According to r²SCAN molecular dynamics, the recoil ejection of CuH from the surface of copper (111) (clean starting surface, added hydrogen coverage 4.6 nm⁻²) (whole CuH group kicked away from the surface along its normal, ligands shared with neighbours included, 9 Cu-Cu, 1 Cu-H and 2 H-Cu surface bonds, Cu 0.91 Å below the topmost atom, 0.66 nm² slab cell at 0 K, single trajectory, 5.276 eV recoil) has a largest slab-atom displacement at the moment the ejected CuH comes clear of 1.07 Å.